DFT results

## wurtzite GaN (space group P63mc), interstitial W, charge +3, spin 1/2, about Cs symmetry, nucleus: Ga with 4 N at 1.88 to 2.10 Å and 1 Ga at 2.49 Å, 3.75 Å from the atom with the most spin, mean of 2 alike
PBEsol on HSE06 geometries results
⁶⁹Ga quadrupolar coupling constant CQ: -45.4 MHz
spin density integrated over the atom's Voronoi cell: 0.005 electrons